{"compound": "β-Si3N4(0001) with 6.0 NH2 and 6.0 NH per nm²", "system": "band of the bend of CH bonded to two C and Hf (mixed with the C-C stretch of CH bonded to two C and Hf; the 3rd highest in wavenumber of 5 such; 6 modes per cell) at the reacting site after the step N-H* + Hf(MeCp)2Me(OMe) → N-Hf(MeCp)2(OMe)* + CH4, 1.5 nm² cell", "method": "rev-vdW-DF2", "remark": "such values missed their lab check in r2SCAN+rVV10; the product may have lower forms", "intensity-weighted band centre (harmonic) [cm^-1]": 1052}
{"compound": "otherwise hydrogen-terminated Si(110) surface", "system": "band of the symmetric Si-Cl stretch of Cl bonded to Si (mixed with the Si-Si stretch of Si bonded to three Cl and Si; one mode per cell) at the reacting site after the step SiHCl3(g) → SiCl3* + H* (at two bonded surface atoms (bare Si and bare Si)), in-plane cell area of 1.3 nm²", "method": "rev-vdW-DF2", "remark": "the product may have lower forms", "harmonic frequency ω [cm^-1]": 507}
{"compound": "rhombohedral LAO", "space_group": "R-3c, #167", "system": "pair made of N replacing O and Mg replacing Al (N(O)–Mg(Al)), charge +3, C1 symmetry, local vibrational mode: the highest of 2 found about its light atoms, mainly a stretch of O-N", "method": "DFT-r2SCAN", "remark": "its lab check passed, but had no case like this; the defect has a further local mode, which wasn't calculated", "harmonic frequency ω [cm^-1]": 1115, "harmonic frequency ω with nitrogen-15 substituted for the defect's nitrogen-14 atom [cm^-1]": 1094, "harmonic vibrational frequency with ¹⁸O substituted for ¹⁶O at an O site 1.34 Å from the defect N atom [cm^-1]": 1094}
{"compound": "α-cristobalite SiO2(101) with 4.9 single silanols per nm²", "system": "band of the bend of OH bonded to Si (mixed with the motion of the slab's own bonds; the higher in wavenumber of 2 such; one mode per cell) at the reacting site before the step O-H* + Si(nPr)Cl3 → O-SiCl3* + C3H8, 1.6 nm² cell", "method": "r2SCAN+rVV10", "remark": "such values missed their lab check in r2SCAN+rVV10", "harmonic frequency ω [cm^-1]": 981}
{"compound": "α-aluminum oxide", "space_group": "R-3c, #167", "system": "pair made of Ge replacing Al and C replacing Al (Ge(Al)–C(Al)), charge +2, C3 symmetry, local vibrational mode: the 2nd highest of 2, mostly of atoms other than the defect's C", "method": "HSE06 at r2SCAN's lattice", "remark": "its lab check passed, but had no case like this", "harmonic frequency ω [cm^-1]": 1074}